Calculated properties

With r²SCAN with HSE06 band edges, we obtain for interstitial Ag in alpha-Al2O3 (R-3c) (in the growth that favours it most, with chemical potentials relative to the elements of 0 eV for Ag) (remark: a lower state may be missing; the defect may not keep this charge in a larger cell; an unsure finite-size correction; not checked against measurements) an E_form at the VBM (q = +5) of 0.39 eV.
Calculations on titanium replacing gallium in cubic gallium(III) antimonide (at the chemical-potential limit giving the lowest formation energy, Δμ(Ti) = -1.04 eV, Δμ(Ga) = -0.25 eV (elemental references)) with r²SCAN+rVV10 with HSE06 band edges (remark: an unsure finite-size correction; the defect may not keep this charge in a larger cell; not checked against measurements) yield an E_form at the VBM (q = -2) of 4.06 eV.
Calculations on a phosphorus interstitial in α-gallia (R3̄c, #167) (under the most favourable growth conditions for the dopant, Δμ_P = -0.71 eV relative to the elemental phase) with r²SCAN with HSE06 band edges (remark: a lower state may be missing; an unsure finite-size correction; not checked against measurements) yield an E_form at the VBM (q = +5) of -9.79 eV, an E_form at the VBM (q = +4) of -7.43 eV, an E_form at the VBM (q = +3) of -5.41 eV and an E_form (E_F at midgap) of 1.55 eV.
With r²SCAN with HSE06 band edges, we obtain for B on Zn's site in wurtzite ZnO (P63mc) (in the growth that favours it most, with chemical potentials relative to the elements of -1.73 eV for B and 0 eV for Zn) (remark: not checked against measurements) an E_form at the VBM (q = +1) of -1.48 eV and an E_form (E_F at midgap) of -0.21 eV.